Computed values

Calculations on Ga3 Hf3 Sb3 Zr7 [P-62m, No. 189] with r2SCAN yield a mean ε2 over 800–2500 nm (interband only, no Drude term) of 30.

With r2SCAN, we obtain for ScV2Ru3 [P4/mmm] a mean ε2 over 800–2500 nm (interband only, no Drude term) of 38.

Calculations on Ag6 Au1 Sn1 [P-6m2, No. 187] with r2SCAN yield a mean ε2 over 800–2500 nm (interband only, no Drude term) of 68.

With r2SCAN, we obtain for Au4 Cu5 Pd1 [P4/mmm, No. 123] a mean ε2 over 800–2500 nm (interband only, no Drude term) of 22.

With r2SCAN, we obtain for Ba2Zn3Ge5 [Ibam] a mean ε2 over 800–2500 nm (interband only, no Drude term) of 32.

With r2SCAN, we obtain for P2 Pt7 Sn2 Y1 [I4/mmm, No. 139] a mean ε2 over 800–2500 nm (interband only, no Drude term) of 39.

Calculations on YbNiGe [Pnma] with r2SCAN yield a mean ε2 over 800–2500 nm (interband only, no Drude term) of 33.

With r2SCAN, we obtain for Al2 Ge1 Si3 W3 [C2, No. 5] a mean ε2 over 800–2500 nm (interband only, no Drude term) of 11.

Calculations on Ca1 Y3 Zn4 [P4/mmm, No. 123] with r2SCAN yield a mean ε2 over 800–2500 nm (interband only, no Drude term) of 20.

Calculations on La4 S2 Sb1 Te1 [Imma, No. 74] with r2SCAN+rVV10 yield a mean ε2 over 800–2500 nm (interband only, no Drude term) of 12.

With r2SCAN, we obtain for Co2 N1 Ni1 Zn1 [P4/mmm, No. 123] a mean ε2 over 800–2500 nm (interband only, no Drude term) of 24.

Calculations on As1 C1 Hf1 Ti1 [P-6m2, No. 187] with r2SCAN yield a mean ε2 over 800–2500 nm (interband only, no Drude term) of 16.

With r2SCAN, we obtain for La2Pd2Pt [Immm] a mean ε2 over 800–2500 nm (interband only, no Drude term) of 23.

Calculations on Ag2 Al1 Pd2 Sr1 [Cmmm, No. 65] with r2SCAN yield a mean ε2 over 800–2500 nm (interband only, no Drude term) of 22.

Calculations on Mo1 Ni2 Rh1 [Pnma, No. 62] with r2SCAN yield a mean ε2 over 800–2500 nm (interband only, no Drude term) of 57.

Calculations on VMnFe4Si2 [R-3m] with r2SCAN yield a mean ε2 over 800–2500 nm (interband only, no Drude term) of 19.